Task: estimate the HSE06 on r2SCAN geometries result for an O atom (bonded to 1 In and 2 Ga; 2.55 Å from the defect) at interstitial H (charge -1; as H on metal; nearest metals Ga at 1.6 Å, Zn at 1.8 Å, Ga at 2.9 Å, In at 3.0 Å and Ga at 3.2 Å) in amorphous InGaZnO4 (remark: such values missed their lab check; a learned potential made the glass; usually not the lowest form at this charge).
Answer: ¹⁷O NMR quadrupolar coupling parameter C_Q 5.77 MHz